Calculated properties

crystal; symmetry; case; method; remark; result
clean tungsten (110) surface; -; "reaction Zr(NMe2)4 → C8H23N4Zr* + H* (by C-H scission; Zr(NMe2)4 = tetrakis(dimethylamido)zirconium) at a full inhibitor layer of bis(dimethylamino)dimethylsilane (bound by SiMe2(NMe2)2 → SiC4H12N* + C2H6N*; 1.3 per nm²), 1.48 nm² surface unit cell"; rev-vdW-DF2//r2SCAN+rVV10; "not checked against measurements; other bonds change too"; adsorbed-product state energy with respect to the isolated reactants 0.01 eV
initially unpassivated molybdenum (100) surface with chlorine adsorbed to an areal density of 2.5 atoms/nm²; -; removal of one surface atom as Mo(g), surface unit cell of 0.79 nm²; r2SCAN+rVV10; "not checked against measurements; an upper bound; r2SCAN+rVV10's magnetism here may be an artefact"; E_removal (easiest site found, any ligands from the surface) 6.43 eV
amorphous InGaZnO4; -; "O atom (bonded to 1 In, 1 Ga and 1 Zn; 3.65 Å from the defect) at interstitial H (charge -1; as H on metal; nearest metals Ga at 1.7 Å, Zn at 1.7 Å, Zn at 2.8 Å, Ga at 3.1 Å and Zn at 3.2 Å)"; r²SCAN; "such values missed their lab check; a learned potential made the glass; usually not the lowest form at this charge; the sign means little, as η is near 1"; "¹⁷O C_Q -4.62 MHz; quadrupolar asymmetry parameter ηQ 0.96"
β-Si3N4; -; pair made of B at the Si position and B at the Si position, charge -1, spin 1/2, about Cs symmetry, nucleus: N with 1 B at 1.59 Å and 2 Si at 1.73 Å, 2.65 Å from the atom with the most spin, mean of 2 alike; r2SCAN on HSE06 geometries; -; "CQ(¹⁴N) -2.57 MHz; integrated spin magnetization in the atom's Voronoi volume 0.020 electrons"
cubic C; Fd-3m, #227; O interstitial defect, neutral charge state; r²SCAN; rough, as an atom is too loosely held to be harmonic; "stretching force constant between oxygen and each of its 2 nearest carbon atoms 56.7 eV/Å²; O–C bond-stretching force constant k (3rd–4th closest C atoms) 13.4 eV/Å²"
the gas-phase dissociative ionization e⁻ + Ta(NtBu)(NMe2)3 → Ta(NtBu)(NMe2)2⁺ + NMe2 + 2 e⁻; -; -; B2GP-PLYP-D3(BJ)//ωB97X-D3(BJ); not checked against measurements; 0 K thermochemical threshold energy 9.79 eV
clean CoSi2(111) surface with Si–Co–Si trilayer termination; -; O atom (bonded to H and C, and to Si of the surface) of intact adsorbed iPrOH, adsorbate coverage of 0.91 per nm²; r2SCAN on r2SCAN+rVV10 geometries; -; "initial-state Bader charge of O (no core hole) -1.32 e; net Bader charge of the core-ionized oxygen atom, core-hole charge included -0.90 e; number of electrons gained by the adsorbate on core-hole formation from Bader analysis, which overestimates the charge transfer 0.38"
the aqueous cleavage of the Si-H bond of SiH(SiH3)2-H (a cluster model of silicon) by HO2⁻ (keeping its O-O bond); -; 3 further explicit waters, etchant at 1 mol/L, associative path; LC-ωPBE-D3(BJ)/SMD//B3LYP-D4; this method missed its lab check; "free energy of the pre-reaction complex with respect to the isolated reactants at 25 °C 26.4 kJ mol⁻¹; ΔG‡(TS1) vs. separated reactants (Si–O formation, 25 °C) 35.3 kJ mol⁻¹; G(adduct intermediate) − G(separated reactants) at 25 °C 28.8 kJ mol⁻¹; Gibbs free energy ΔG at 25 °C of the second transition state, in which the Si–H bond breaks and hydrogen is transferred, referenced to infinitely separated reactants 78.5 kJ mol⁻¹; free energy of the product complex with respect to the isolated reactants at 25 °C -24.1 kJ mol⁻¹"
a single Cu adatom on bare GaAs(110); -; -; transition-state theory on PBEsol with r2SCAN+rVV10's prefactor; "the same calculation in r2SCAN+rVV10 missed its lab check on barriers; the adatom is metastable, as it's lower once it enters or rearranges the surface; only a scale, as the barrier is under 3 kT"; "rate constant k_hop(100 °C) per path, easiest direction 2.1e+11 s⁻¹; rate constant k_hop(250 °C) per path, easiest direction 4.2e+11 s⁻¹; rate constant k_hop(400 °C) per path, easiest direction 6.2e+11 s⁻¹"
gas-phase dissociation LaMeCl2⁻ → LaMeCl + Cl⁻; -; -; ωB97M-V//ωB97X-D3(BJ); not checked against measurements; energy of dissociation at 0 K 2.87 eV
4H-SiC; P63mc; Ti on Si's site next to interstitial C, 4H polytype, charge 0, Cs symmetry, local vibrational mode: the 2nd highest of 3, an asymmetric Si-C-Ti stretch; RPBE at r2SCAN's lattice; may lie within the host's longitudinal optical band; harmonic wavenumber 970 cm-1
amorphous phase of In-Ga-Zn-O with 1:3:2 cation stoichiometry; -; "O atom (bonded to 2 In and 1 Ga; 1.90 Å from the defect) at an O vacancy (charge +2; the missing O was bonded to 2 In, 1 Ga and 1 Zn; nearest metals Ga at 2.1 Å, In at 2.3 Å, Zn at 2.5 Å, In at 2.7 Å and Ga at 3.6 Å)"; r²SCAN; "such values missed their lab check; a learned potential made the glass; includes a lasting rearrangement of the glass"; "¹⁷O C_Q 4.91 MHz; quadrupolar asymmetry parameter ηQ 0.05"
silicon substituted for scandium at the coincidence interface of Al3Sc(111) and oxygen-terminated alpha-quartz SiO2(0001); -; Γ = 1/0.87 atoms/nm², 3:4 interface supercell, twisted by 30°, SiO2 lattice strained 1.7% and 1.7%; r²SCAN; "not checked against measurements; an idealized interface, with no sites tried inside the SiO2; the partner has distorted; a lower structure may exist; the conductor would break within itself first; the fracture surfaces are metastable; the bare oxygen-rich face may have a lower form"; E_seg^FS, substitutional solute from bulk Al3Sc to the Al3Sc fracture surface (negative = bound) -2.21 eV
amorphous phase of In-Ga-Zn-O with 3:1:2 cation stoichiometry; -; O atom (bonded to 2 In, 1 Ga and 1 Zn at 1.92 to 2.31 Å), sample 4, generated by quenching, no defect introduced; r²SCAN; "such values missed their lab check; a learned potential made the glass; the sign means little, as η is near 1"; "¹⁷O C_Q 2.61 MHz; quadrupolar asymmetry parameter ηQ 0.95"
the gas-phase ion-pair formation e⁻ + Si(CH2tBu)Cl3 → Si(CH2tBu)Cl2⁺ + Cl⁻ + e⁻; -; -; r2SCAN-D4//ωB97X-D3(BJ); not checked against measurements; 0 K thermochemical threshold energy 7.98 eV
P21/c monoclinic phase of HfO2 with In dopants at 18.8% of cation sites and charge-neutralizing O vacancies at 4.69% of sites; -; zero pressure, one Hf26In6O61 SQS; HSE; not checked against measurements; "smallest pseudocubic lattice constant 5.169 angstrom; median of the three pseudocubic lattice parameters 5.169 angstrom; longest pseudocubic axis 5.317 angstrom"
bare Cu(111); -; "surface Cu atom (bonded to 9 Cu, and to Cl and Si of the adsorbate; 0.1 Å above the adsorbate-free surface's top heavy atom) beside reacted SiMe2Cl2 (split into C2H6ClSi (on Cu) and Cl (on Cu)), coverage 1.14 per nm²"; PBEsol ΔSCF on r2SCAN+rVV10 geometries; "its lab check passed, but had no case like this; other products may be lower"; "Cu 2p3/2 binding energy (referenced to the Fermi level, calibrated to one measured line) 932.67 eV; Cu 2p3/2 CLS relative to the substrate component -0.14 eV"
δ-NbH2; -; relaxed using the r2SCAN functional; r2SCAN + Boltzmann transport with a constant mean free path; this method missed its lab check; ordinary Hall effect (OHE) coefficient at 295 K (weak field, negative for electrons) -1.36 ×10⁻¹⁰ m³/C
bare AlN(10-10); -; band of the antisymmetric C-H stretch of CH3 bonded to N (4 modes per cell) at the reacting site after the step SiMe3(NMe2) → SiMe3* + NMe2*, 0.9 nm² supercell; rev-vdW-DF2; the product may have lower forms; intensity-weighted mean harmonic frequency 2882 cm-1
Ta in place of one Al atom 4.3 Å below the Al/Rh-terminated RhAl(110) surface; -; -; BEEF-vdW on rescaled rev-vdW-DF2 geometries; the same calculation in rev-vdW-DF2 missed its lab check on pure metals; ΔE_sub (Ta from Ta(s), Al to Al(s)) 1.57 eV
C vacancy near the interface of SiO2 on 4H-SiC(11-20); -; 5.3 Å into the 4H-SiC from interface 2, at a site bonded to 4 Si, Fermi level at the VBM of 4H-SiC, against graphite; HISS; "one site in one model; not checked against measurements"; "formation energy of the +2 charge state 1.41 eV; formation energy of the +1 charge state 3.31 eV; formation energy of the 0 charge state 5.27 eV; formation energy of the -1 charge state 8.51 eV; formation energy of the -2 charge state 11.70 eV"
freestanding polar orthorhombic (Pmn2_1) HfO2 (011) slab with 2 cation layers; -; indexed with a = 3.4 Å, b = 5.1 Å, c = 3.8 Å, no adsorbates, positive and negative faces defined by the polarization of the unrelaxed slab; HSE06 on r2SCAN+rVV10 geometries; not checked against measurements; parent-crystal ΔE vs. bulk monoclinic (P21/c) 135.6 meV per cation
free pair of neutral sulfur and silver atoms; -; most stable electronic state found, E = 0 for the dissociated atoms; scalar-relativistic r2SCAN; not checked against measurements; "interaction potential at an internuclear distance of 2 Å -1.877 eV; interaction potential at an internuclear distance of 2.2 Å -2.418 eV"
formation of Nb(SiH2Cl)(CH3)3Cl from Nb(CH3)3Cl2 and SiH2 via gas-phase insertion; -; -; PBE0-D3(BJ)//ωB97X-D3(BJ); "the same calculation in ωB97M-V missed its lab check on transition metals' reaction enthalpies; the bond is only partly broken in the product"; enthalpy change of the reaction at 298 K -187.1 kJ mol⁻¹